DFT results

* VTaS5 (Pm), at 9 gigapascals: PBE average volume per atom 18.0 Å^3/atom
* ordered In0.75Al0.25Sb (Pmm2): PET-OMat-S (machine-learned potential) average volume per atom 34.8 Å^3/atom